r2SCAN+rVV10 with HSE06 band edges run on Ga2TeSe4 in I4/m, H interstitial (H_i) finished: number of unpaired electrons in the +1 charge state = 0.00, number of unpaired electrons in the 0 charge state = 1, number of unpaired electrons in the -1 charge state = 0.00
HSE run on ordered Hf0.5Zr0.5O2 in Pc, Sc-for-Hf substitution adjacent to a Ti-for-Hf substitution (ScHf–TiHf), an ordered alloy (remark: the host may rearrange around Sc_Hf–Ti_Hf(+2); the host may rearrange around Sc_Hf(+1); the host may rearrange around Ti_Hf(+2)) finished: binding energy Eb (Fermi level at the host's own trapped hole's level, energy cost of separating the pair) = -0.06 eV
r2SCAN+rVV10 with HSE06 band edges run on PNF2 in Cmc21, F vacancy (remark: further charges may be stable) finished: emission FWHM at 300 K for hole capture in charge state -1 = 0.82 eV
r2SCAN with HSE06 band edges run on Cu2MgTiS4 in I-42m, Al-for-Mg substitution (AlMg) (remark: further charges may be stable) finished: number of unpaired electrons in the +1 charge state = 0.00, number of unpaired electrons in the 0 charge state = 1
r2SCAN with HSE06 band edges run on Ba2GeO4 (dibarium germanate) in P21/c, H interstitial (H_i) finished: E(+/-) - E_VBM = 4.03 eV, E_CBM - E(+/-) = 1.79 eV
r²SCAN run on NdRh2B2C in I4/mmm, B and Rh on each other's sites, charge: 0 finished: close anti-site pair energy = 4.11 eV
r2SCAN with HSE06 band edges run on SrCa5S6 in C2/m, interstitial S (S_i), in the growth that favours it most finished: defect formation energy ΔHD,q (q = +2, EF = EV) = 1.52 eV, defect formation energy ΔHD,q (q = +1, EF = EV) = 1.23 eV, defect formation energy ΔHD,q (q = 0, EF = EV) = 1.69 eV, defect formation energy ΔHD,q (q = -1, EF = EV) = 5.25 eV, defect formation energy ΔHD,q (q = -2, EF = EV) = 8.49 eV
r²SCAN run on Sc2O2S (scandium oxysulphide) in P63/mmc, (0001) surface plane, outermost layer O, subsurface Sc, from the bulk band edges finished: ionization potential (IP) = 5.52 eV